When Y3Ag3Zn2 (P-62m) is calculated with r2SCAN meta-GGA, the interband ε2 (3 eV) is 6.1 and the interband ε2 (5 eV) is 5.9.